{"compound": "polar orthorhombic (Pca21) Hf0.5Zr0.5O2 with Ga on 3.12% of the cation sites, Sc on 3.12% of the cation sites and compensating vacancies on 1.56% of the O sites", "system": "stress-free, one quasi-random Hf15Zr15GaScO63 cell, uniform polarization reversal with oxygen crossing the cation planes, through Pbcm", "method": "DFT-LDA", "remark": "the same calculation in r2SCAN+rVV10 missed its lab check; real films switch at far lower fields", "homogeneous-switching coercive field from the path's steepest slope, forward [MV/cm]": 16.3, "homogeneous-switching coercive field from the path's steepest slope, backward [MV/cm]": 16.5}
{"compound": "polar orthorhombic ZrO₂ (space group Pca2_1) with 3.12% of the cations replaced by Al and 1.56% of the anions replaced by F", "system": "zero stress, single Zr₃₁AlO₆₃F SQS, homogeneous polarization switching via the tetragonal phase", "method": "r²SCAN+rVV10", "remark": "this method missed its lab check; real films switch at far lower fields", "homogeneous-switching coercive field from the path's steepest slope, forward [MV/cm]": 9.9, "homogeneous-switching coercive field from the path's steepest slope, backward [MV/cm]": 10.7}
{"compound": "Si-substituted Pca2₁ HfO₂, 3.12% of cation sites", "system": "no applied stress, one quasirandom Hf₃₁SiO₆₄ supercell, single-domain homogeneous reversal, Pbcm-mediated, O crossing from one side of the cation planes to the other", "method": "DFT (PBEsol)", "remark": "the same calculation in r2SCAN+rVV10 missed its lab check; real films switch at far lower fields", "homogeneous-switching coercive field from the path's steepest slope, forward [MV/cm]": 19.8, "homogeneous-switching coercive field from the path's steepest slope, backward [MV/cm]": 20.0}
{"compound": "polar orthorhombic (Pca21) Hf0.5Zr0.5O2 with Al on 6.25% of the cation sites and compensating vacancies on 1.56% of the O sites", "system": "(001) film at 0% biaxial strain, one quasi-random Hf15Zr15Al2O63 cell, uniform polarization reversal through the tetragonal structure", "method": "r²SCAN+rVV10", "remark": "this method missed its lab check; the tetragonal structure is distorted; real films switch at far lower fields", "homogeneous-switching coercive field from the path's steepest slope, forward [MV/cm]": 8.3, "homogeneous-switching coercive field from the path's steepest slope, backward [MV/cm]": 5.4}